{"compound": "Ti₃Au₂In", "space_group": "P4/mmm", "system": "pressure: 16 GPa", "method": "LDA", "remark": "doubtful", "net magnetic moment μ [μ_B/atom]": 0.0}
{"compound": "ScHfPb", "space_group": "P4/nmm", "method": "PET-MAD-S 1.6 (machine-learned potential)", "shear modulus (VRH average) [GPa]": 35.11, "Hill-averaged Young's modulus [GPa]": 90.81, "stiffness matrix element C11 [GPa]": 112.9, "stiffness matrix element C12 [GPa]": 69.82, "stiffness matrix element C13 [GPa]": 34.61, "stiffness matrix element C33 [GPa]": 155.0}
{"compound": "Pd₆Au₅In", "space_group": "P2/m", "system": "at the lattice parameters of Pd₆Au₅Ag", "method": "r²SCAN", "elastic Debye temperature θD [K]": 211.1}
{"compound": "Sr₂AsI", "space_group": "R3̄m", "method": "GGA-PBEsol", "hole effective mass (harmonic mean over directions) [mₑ]": 0.571, "shear modulus (VRH average) [GPa]": 18.07, "Hill-averaged Young's modulus [GPa]": 44.98, "stiffness matrix element C11 [GPa]": 59.12, "stiffness matrix element C12 [GPa]": 16.98}